Simulation summary

[r2SCAN] P substituting for Si at the coincidence interface of tetragonal MoSi₂(110) with Ta-terminated WC-type TaN(0001), most compressed Si site substituted (one solute per 0.71 nm²), 4:9 commensurate cells, misorientation 0.1°, TaN strains 2.8% and 2.5% (remark: not checked against measurements; an idealized interface, with no sites tried inside the TaN): segregation energy from a substitutional site in bulk MoSi2 (negative if bound) = 0.02 eV
[r2SCAN] C in place of Si at the coincidence heterointerface of tetragonal MoSi₂(110) and pure Ti(0001), one impurity atom per 0.71 nm², near-coincidence match of 4:9 surface cells, in-plane rotation 0.1°, misfit accommodated by straining the titanium 2.8% and 2.5% (remark: not checked against measurements; an idealized interface, with no sites tried inside the Ti; a lower structure may exist; a lower, rearranged form isn't counted; the solute relaxes over 1 Å off that site): segregation energy from a substitutional site in bulk MoSi2 (negative if bound) (most stable site) = -2.34 eV
[RPBE] Mn substituting for Mo at the coincidence interface of tetragonal MoSi2(110) with N-terminated TiN(111), one solute atom per 0.71 nm², matched at 4:9 surface cells, rotated by 0.1°, TiN strained by 0.9% and 0.6% (remark: not checked against measurements; an idealized interface, with no sites tried inside the TiN; the solute relaxes over 1 Å off that site): segregation energy from a substitutional site in bulk MoSi2 (negative if bound) (most stable site) = -1.17 eV
[r2SCAN] P substituting for Si at the coincidence interface of tetragonal MoSi2(110) with β-Si3N4(0001), substituting for Si 3.4 Å from the interface plane, one solute atom per 0.53 nm², matched at 3:1 surface cells, rotated by 29.9°, Si3N4 strained by 3.1% and 2.8% (remark: not checked against measurements; an idealized interface, with no sites tried inside the Si3N4): segregation energy from a substitutional site in bulk MoSi2 (negative if bound) = -0.77 eV
[PBEsol] Al in place of Mo at the coincidence heterointerface of tetragonal MoSi₂(110) and pure Ru(0001), one impurity atom per 1.24 nm², near-coincidence match of 7:19 surface cells, in-plane rotation 4.2°, misfit accommodated by straining the ruthenium 1.6% and 1.3% (remark: not checked against measurements; an idealized interface, with no sites tried inside the Ru; a lower structure may exist; a lower, rearranged form isn't counted): segregation energy from a substitutional site in bulk MoSi2 (negative if bound) (most stable site) = -2.16 eV
[RPBE] Cl_Si at the coincidence interface of tetragonal MoSi₂(110) with α-quartz SiO₂(0001) terminated by O, one solute per 1.59 nm² of interface, lattice-matched at 9:7 surface cells with a 19° twist, mismatch strain of 4.4% and 4% taken up by SiO₂ (remark: not checked against measurements; an idealized interface, with no sites tried inside the SiO2; the partner has distorted; the solute relaxes over 1 Å off that site): segregation energy from a substitutional site in bulk MoSi2 (negative if bound) (most stable site) = -3.74 eV
[PBEsol] C substituting for Si at the coincidence interface of tetragonal MoSi2(110) with N-terminated wurtzite AlN(000-1), one solute atom per 0.71 nm², matched at 4:9 surface cells, rotated by 0.1°, AlN strained by -2.8% and -3.1% (remark: not checked against measurements; an idealized interface, with no sites tried inside the AlN; the solute relaxes over 1 Å off that site): segregation energy from a substitutional site in bulk MoSi2 (negative if bound) (most stable site) = -1.31 eV